Calculated properties

Task: estimate the r2SCAN result for BaEuCu2Se2F2 in P4mm, #99.
Answer: net magnetic moment μ 0.87 μB/atom

Task: estimate the rev-vdW-DF2 result for Zr3SSe3Te2 in P3m1, #156.
Answer: density of states within about 0.2 eV of the Fermi energy 0.252 states/eV per atom

Q: What does PBEsol+DMFT give for NbPt2Al3 in P4/mmm, #123?
A: The largest persistent d-electron local moment in the paramagnet is 0.081 Bohr magnetons, the maximum equal-time d-shell moment is 1.712 Bohr magnetons and the mass enhancement factor is 1.032.

Task: estimate the PBEsol+DMFT result for Mn2AgAl3 in P4/mmm, #123 (uniaxial strain ∥ [001]: -4.5%, transverse dimensions constant).
Answer: largest persistent d-electron local moment in the paramagnet 1.857 Bohr magnetons and maximum equal-time d-shell moment 2.500 Bohr magnetons